Calculated properties

With r²SCAN, we obtain for an O atom (bonded to 1 In, 2 Ga and 1 Zn; to 1 In and 2 Ga without the defect; 3.71 Å from the defect) at interstitial H (charge -1; as a hydroxyl; nearest metals In at 2.5 Å, In at 2.7 Å, Ga at 2.8 Å, In at 2.8 Å and In at 2.9 Å) in amorphous 2:2:1 indium-gallium-zinc oxide (remark: such values missed their lab check; a learned potential made the glass; metals trap two of the electrons, and in HSE06 such forms are almost never as stable as charge +1) a quadrupole coupling C_Q of ¹⁷O of -2.54 MHz and a field-gradient asymmetry η of 0.88.